Simulation summary

NbO (space group Pm-3m, #221), (110) slab, d_slab = 4.0 Å
functional: DFT (PBEsol)
specific surface energy: 2.92 J m⁻²

NbSi6W2 (space group C2/m, #12), (100) slab, d_slab = 11.9 Å
functional: DFT (PBE)
specific surface energy: 2.40 J m⁻²

TaNbC2 (space group P-6m2), (11-20) surface, 3.7 Å film
functional: DFT (r2SCAN)
specific surface energy: 2.29 J m⁻²

Cu3Sn (space group Pmmn, #59), (100) slab, d_slab = 6.5 Å
functional: PET-OMat-S (machine-learned potential)
specific surface energy: 0.96 J m⁻²

Ge2Pt (space group Pnnm, #58), (100) slab, d_slab = 11.7 Å
functional: DFT (PBE)
specific surface energy: 1.40 J m⁻²

CdDyLaZn (space group F-43m, #216), (110) slab, d_slab = 5.2 Å
functional: DFT (LDA)
specific surface energy: 0.97 J m⁻²

B2 HfCo (space group Pm-3m), (110) surface, 8.9 Å film
functional: PET-OMat-S (machine-learned potential)
specific surface energy: 1.51 J m⁻²

MgS2SeZn2 (space group P3m1, #156), (11-20) slab, d_slab = 5.9 Å
functional: PBEsol+D3(BJ)
remark: doubtful: it includes the strain energy of another functional's geometry
specific surface energy: 0.86 J m⁻²

AlCoW (space group P3_112, #151), (0001) slab, d_slab = 8.5 Å
functional: DFT (PBEsol)
specific surface energy: 2.16 J m⁻²

wurtzite HgTe (space group P63mc), (10-10) surface, 8.0 Å film
functional: DFT (PBEsol)
specific surface energy: 0.15 J m⁻²

Au3Cr (space group Pm-3m, #221), (111) slab, d_slab = 9.3 Å
functional: SevenNet-0 (machine-learned potential)
specific surface energy: 0.71 J m⁻²

In3GaTe4 (space group I-42m), (100) surface, 4.1 Å film
functional: DFT (LDA)
remark: doubtful: it includes the strain energy of another functional's geometry
specific surface energy: 0.32 J m⁻²